The Coᵢ defect in GaN (charge +2, spin 3/2, about C3v symmetry, nucleus: Ga with 4 N at 1.94 to 1.98 Å, 3.82 Å from the atom with the most spin, mean of 3 alike) was studied in DD-PBE0 on HSE06 geometries (remark: the isotropic part lacks core polarization), where its Fermi contact term for ⁶⁹Ga equals -0.79 MHz and its ⁶⁹Ga anisotropic hyperfine parameter b (A∥ = a + 2b) equals 0.46 MHz.